First-principles data

Formula, Symmetry, Case, Theory, Remark, Result, experimental value
tetragonal DyCd3, I4/mmm, +1.2% uniaxial strain parallel to [110], PBEsol, "doubtful: the cells may differ in a second way, such as a distortion that only some of them made, so their differences needn't come from the stated change", largest on-site spin moment 4.536 μ_B, -
rhombohedral GaP, R-3m, -, GW (G0W0 from PBE), -, computed band gap E_g 1.28 eV, GaP (F-43m): band gap = 2.26 eV (approximate)
InAl2As2Sb, Cm, -, r2SCAN, -, ΔH_f -0.43 eV per atom, -
monoclinic Ge2Bi2Te5, Cm, (100) in-plane biaxial strain of +0.8%, MACE-MPA-0 (machine-learned potential), -, average volume per atom 34.1 A^3/atom, -
orthorhombic Ni3Pd3Fe2, Pmmm, -, PBEsol+DMFT, -, maximum dynamically screened moment of a d shell in the paramagnetic state 2.795 μ_B; highest instantaneous on-site magnetic moment of the d electrons 2.939 μ_B, -
Hf4CoNi3Ge4, I-42m, -2% biaxial strain in the (001) plane, r2SCAN, -, computed band gap E_g 0.00 eV, -
tetragonal ordered InAs0.875Sb0.125, I-42m, -, GFN1-xTB (tight binding), without LO-TO splitting, ω_max(Γ) 234 cm-1, -
tetragonal SnNiRhLaSb, P4/nmm, (100) in-plane biaxial strain of -1%, r2SCAN, -, average volume per atom 20.4 A^3/atom, -
tetragonal SnAgPd2, P4/mmm, -, MACE-MPA-0 (machine-learned potential), -, incompressibility 111 GPa, -
orthorhombic CoIr2Fe, Pmmn, (001) in-plane biaxial strain of -1%, PBEsol, -, d_max from Fe to its first coordination shell 2.648 Å; strain component in the direction normal to (001) 0.772 %, -
Nb2WCo4Pt, Pmmm, -, TM, doubtful: it includes the strain energy of another functional's geometry, ΔH_f -0.12 eV per atom, -
tetragonal Mn2NpSi2, P4/mmm, -, LDA, -, average volume per atom 14.4 A^3/atom, -
Y5Ti3N8, R-3m, -0.8% uniaxial strain along [1-100], r²SCAN+SOC, -, electronic DOS in a window of about ±0.4 eV centered on the Fermi energy 0.275 states/eV per atom, -
Pd7Au, Fm-3m, -, PBEsol+DMFT, -, maximum dynamically screened moment of a d shell in the paramagnetic state 0.140 μ_B; highest instantaneous on-site magnetic moment of the d electrons 0.735 μ_B; m*/m_band 1.263, -
rhombohedral Fe2AsI, R3m, under 4.5 GPa, r²SCAN+rVV10, -, electronic DOS in a window of about ±0.2 eV centered on the Fermi energy 0.585 states/eV per atom; mean carrier speed at the Fermi energy 2.917 10⁵ m/s; DOS spin polarization near E_F -5.46 %; largest on-site spin moment 2.544 μ_B, -
tetragonal ordered NbCoSi0.5Ge0.5, P-4m2, -1.2% uniaxial strain parallel to [001], DD-r²SCANH, -, computed E_g (direct) 1.696 eV, -
trigonal Sn3Pd2, P-3m1, -, BEEF-vdW, -, computed band gap E_g 0.00 eV, -
Ba2MgS3, P-3m1, -, GLLB-SC, -, directionally averaged hole effective mass (harmonic mean) 0.650 m₀, -
rhombohedral Ga4Pd2Sc, R-3m, -, vdW-DF-C09, -, electronic DOS in a window of about ±0.2 eV centered on the Fermi energy 0.360 states/eV per atom, -
Co3Ni, I4/mmm, -, r2SCAN, -, net magnetization 1.53 μ_B/atom, -
monoclinic Lu2C2N4O, C2/c, (001) in-plane biaxial strain of -0.5%, r2SCAN, -, computed band gap E_g 4.00 eV, -
Cs4Rb4ZnHgBi4, C2/m, at 1.5 GPa, PBEsol, -, computed band gap E_g 0.54 eV, -
orthorhombic Zn6FeIr, Pmm2, -, PBEsol, not the ground state, electronic DOS in a window of about ±0.2 eV centered on the Fermi energy 0.580 states/eV per atom; DOS spin polarization near E_F -41.56 %; VRH shear modulus G 53.41 GPa; VRH-averaged elastic modulus E 142.0 GPa; largest on-site spin moment 1.999 μ_B; polycrystalline Poisson's ratio ν (Hill average) 0.329, -
tetragonal Ti2ZrMoO8, P422, under 4.5 GPa, r2SCAN, -, net magnetization 0.17 μ_B/atom, -